Computed values

* Mo₂N (1 0 0) (space group Pmmn), 5.7-Å-thick slab: SevenNet-l3i5 (machine-learned potential) E_surf 1.9 J m-2
* BaPd2InGe (space group P4/nmm), (100) surface, 9.0 Å film: PET-OMAD-S (machine-learned potential) E_surf 0.7 J m-2